Computed values

Task: estimate the r²SCAN+rVV10 with HSE06 band edges result for HfS₂ monolayer supported on Os(101̄0) (remark: the sheet didn't stay whole; this method failed a lab check: a barrier's change between two contacts, against spectra).
Answer: E_c − E_F at the interface 0.560 eV and E_F − E_v at the interface 1.49 eV

Q: What does r²SCAN+rVV10 with HSE06 band edges give for P4/mmm CoPt(100) on Im-3 CoSb3(110) (remark: this method failed a lab check: a barrier's change between two metals on one substrate)?
A: The E_c − E_F at the interface is 0.543 eV and the E_F − E_v at the interface is 0.251 eV.

Q: What does r²SCAN+rVV10 with HSE06 band edges give for Pm3̄m MgAu(111)/P6₃/mmc YSF(0001) (remark: this method failed a lab check: a barrier's change between two metals on one substrate)?
A: The E_c − E_F at the interface is 0.274 eV and the E_F − E_v at the interface is 3.26 eV.

Q: What does r²SCAN+rVV10 with HSE06 band edges give for P4/mmm MnIr(112) on Pnma GdGaO3(100) (remark: this method failed a lab check: a barrier's change between two metals on one substrate; 4f levels left out)?
A: The E_c − E_F at the interface is 2.69 eV and the E_F − E_v at the interface is 3.13 eV.

Q: What does r²SCAN+rVV10 with HSE06 band edges give for Imm2 Cu₂SnTe₃(010)/P4̄3m Cu₃VS₄(110) (remark: this method failed a lab check: a barrier's change between two metals on one substrate)?
A: The E_c − E_F at the interface is 1.17 eV and the E_F − E_v at the interface is 0.827 eV.

Q: What does r²SCAN+rVV10 with HSE06 band edges give for Fddd TiSi₂(111)/P4₂/mnm SnO₂(100), coincidence cell 2 (remark: this method failed a lab check: a barrier's change between two metals on one substrate)?
A: The E_c − E_F at the interface is -0.268 eV and the E_F − E_v at the interface is 3.12 eV.

Q: What does r²SCAN+rVV10 with HSE06 band edges give for P6₃/mmc Zr(0001)/P31c Si₃N₄(101̄0) (remark: this method failed a lab check: a barrier's change between two metals on one substrate)?
A: The E_c − E_F at the interface is 3.73 eV and the E_F − E_v at the interface is 2.41 eV.

Q: What does r²SCAN+rVV10 with HSE06 band edges give for α-In₂Se₃ monolayer (octahedral In down) supported on 1T-TaSe₂ (remark: this method failed a lab check: a barrier's change between two contacts, against spectra)?
A: The E_c − E_F at the interface is -0.115 eV and the E_F − E_v at the interface is 1.65 eV.

Task: estimate the r²SCAN+rVV10 with HSE06 band edges result for Pbcn Mo₂C(010)/R3̄c ScBO₃(101̄1) (remark: this method failed a lab check: a barrier's change between two metals on one substrate).
Answer: E_c − E_F at the interface 1.93 eV and E_F − E_v at the interface 4.38 eV

Task: estimate the r²SCAN+rVV10 with HSE06 band edges result for Pm-3m LaPd3(100) on P-3m1 La2O2Se(01-11) (remark: this method failed a lab check: a barrier's change between two metals on one substrate).
Answer: E_c − E_F at the interface 1.69 eV and E_F − E_v at the interface 1.57 eV

Q: What does r²SCAN+rVV10 with HSE06 band edges give for Fm-3m Cu(100) on C2/m As2Te3(001) (remark: this method failed a lab check: a barrier's change between two metals on one substrate)?
A: The E_c − E_F at the interface is -0.0167 eV and the E_F − E_v at the interface is 0.682 eV.

Task: estimate the r²SCAN+rVV10 with HSE06 band edges result for Cmcm ScGe(010)/Im3̄ IrP₃(110) (remark: this method failed a lab check: a barrier's change between two metals on one substrate).
Answer: E_c − E_F at the interface 1.01 eV and E_F − E_v at the interface -0.310 eV

Q: What does r²SCAN+rVV10 with HSE06 band edges give for Pm3̄m VTc(111)/Fm3̄m HfO₂(111) (remark: this method failed a lab check: a barrier's change between two metals on one substrate)?
A: The E_c − E_F at the interface is 1.82 eV and the E_F − E_v at the interface is 3.61 eV.

Q: What does r²SCAN+rVV10 with HSE06 band edges give for P6₃/mmc Mo₂GaC(0001)/P2₁/m Bi₂In₄S₉(001) (remark: this method failed a lab check: a barrier's change between two metals on one substrate)?
A: The E_c − E_F at the interface is -0.0475 eV and the E_F − E_v at the interface is 2.35 eV.

Q: What does r²SCAN+rVV10 with HSE06 band edges give for P6/mmm NbAu₂(101̄0)/Cmcm Ta₃N₅(001) (remark: this method failed a lab check: a barrier's change between two metals on one substrate)?
A: The E_c − E_F at the interface is 0.173 eV and the E_F − E_v at the interface is 2.06 eV.

Q: What does r²SCAN+rVV10 with HSE06 band edges give for Im3̄m W(100)/I4̄3m Ca₄Al₆O₁₃(100) (remark: this method failed a lab check: a barrier's change between two metals on one substrate)?
A: The E_c − E_F at the interface is 0.888 eV and the E_F − E_v at the interface is 4.71 eV.

Q: What does r²SCAN+rVV10 with HSE06 band edges give for Cmcm TiSi₂(010)/Fm3̄m HfO₂(110), coincidence cell 2 (remark: this method failed a lab check: a barrier's change between two metals on one substrate)?
A: The E_c − E_F at the interface is 1.30 eV and the E_F − E_v at the interface is 4.14 eV.

Q: What does r²SCAN+rVV10 with HSE06 band edges give for Fm3̄m Ag(111)/Cmc2₁ Si₂N₂O(100), coincidence cell 3 (remark: this method failed a lab check: a barrier's change between two metals on one substrate)?
A: The E_c − E_F at the interface is 4.30 eV and the E_F − E_v at the interface is 2.35 eV.

Q: What does r²SCAN+rVV10 with HSE06 band edges give for I4̄ Ni₃P(110)/Cc Cu₂SnS₃(010) (remark: this method failed a lab check: a barrier's change between two metals on one substrate)?
A: The E_c − E_F at the interface is -0.00848 eV and the E_F − E_v at the interface is 0.611 eV.

Task: estimate the r²SCAN with HSE06 band edges result for a ZrN/CdTe(110) Schottky contact (remark: this method failed a lab check: a barrier's change between two contacts on one III–V crystal; this method failed a lab check: a barrier's change between two nitrides or other such compounds on Si or Ge).
Answer: E_c − E_F at the interface 0.107 eV and E_F − E_v at the interface 1.14 eV

Q: What does r²SCAN with HSE06 band edges give for Ti3SiC2 on InGaAs2(110) (remark: this method failed a lab check: a barrier's change between two contacts on one III–V crystal; this method failed a lab check: a barrier's change between two nitrides or other such compounds on Si or Ge)?
A: The E_c − E_F at the interface is -0.240 eV and the E_F − E_v at the interface is 0.759 eV.

Task: estimate the r²SCAN+rVV10 with HSE06 band edges result for R3̄m Bi(011̄2)/Aea2 Si₂CN₄(100) (remark: this method failed a lab check: a barrier's change between two metals on one substrate).
Answer: E_c − E_F at the interface 3.53 eV and E_F − E_v at the interface 2.24 eV

Task: estimate the r²SCAN+rVV10 with HSE06 band edges result for Pm3̄m LaPd₃(100)/P4̄m2 InGaSb₂(001) [zincblende (100)] (remark: this method failed a lab check: a barrier's change between two metals on one substrate).
Answer: E_c − E_F at the interface 0.206 eV and E_F − E_v at the interface -0.0938 eV

Q: What does r²SCAN+rVV10 with HSE06 band edges give for WSSe monolayer (Se side down) supported on NbSe₂ (remark: this method failed a lab check: a barrier's change between two contacts, against spectra)?
A: The E_c − E_F at the interface is 1.95 eV and the E_F − E_v at the interface is -0.0156 eV.

Q: What does r²SCAN+rVV10 with HSE06 band edges give for Fm-3m LaBi(100) on F-43m CdTe(100) (remark: this method failed a lab check: a barrier's change between two metals on one substrate)?
A: The E_c − E_F at the interface is 0.513 eV and the E_F − E_v at the interface is 0.778 eV.

Q: What does r²SCAN+rVV10 with HSE06 band edges give for P4/nmm ZrSiS(001)/Pmc2₁ AlGaN₂(010) [wurtzite (10-10)] (remark: this method failed a lab check: a barrier's change between two metals on one substrate)?
A: The E_c − E_F at the interface is 1.91 eV and the E_F − E_v at the interface is 2.47 eV.

Q: What does r²SCAN+rVV10 with HSE06 band edges give for Au(001) in contact with ZrO₂(101) (tetragonal zirconia type)?
A: The E_c − E_F at the interface is 1.98 eV.
As measured, Au on ZrO2 has a Schottky barrier for electrons of 3.5 eV (ALD film on (100) Si, internal photoemission).

Q: What does r²SCAN+rVV10 with HSE06 band edges give for Fm3̄m Pt(111)/P6₃mc CdSe(112̄0), coincidence cell 4 (remark: this method failed a lab check: a barrier's change between two metals on one substrate)?
A: The E_c − E_F at the interface is -0.198 eV and the E_F − E_v at the interface is 1.66 eV.
In the lab, Pt on CdSe shows a Schottky barrier for electrons of 0.37 eV (298 K, vacuum-cleaved surface, photoresponse).

Task: estimate the r²SCAN+rVV10 with HSE06 band edges result for Fm3̄m Pt(111)/P2₁/c NdCuS₂(001), coincidence cell 2 (remark: this method failed a lab check: a barrier's change between two metals on one substrate; 4f levels left out).
Answer: E_c − E_F at the interface 1.28 eV and E_F − E_v at the interface 0.789 eV

Task: estimate the r²SCAN+rVV10 with HSE06 band edges result for P6₃/mmc Zr(101̄0)/I222 Ag₂BaSnS₄(010) (remark: this method failed a lab check: a barrier's change between two metals on one substrate).
Answer: E_c − E_F at the interface 0.461 eV and E_F − E_v at the interface 0.859 eV

Task: estimate the r²SCAN+rVV10 with HSE06 band edges result for Pm3̄n W(110)/Pmc2₁ ScAlN₂(110) [wurtzite (10-10)], coincidence cell 2 (remark: this method failed a lab check: a barrier's change between two metals on one substrate).
Answer: E_c − E_F at the interface 1.40 eV and E_F − E_v at the interface 2.81 eV

Task: estimate the r²SCAN+rVV10 with HSE06 band edges result for P6/mmm LaZn₅(0001)/R3̄c LaAlO₃(0001) (remark: this method failed a lab check: a barrier's change between two metals on one substrate).
Answer: E_c − E_F at the interface 1.67 eV and E_F − E_v at the interface 3.58 eV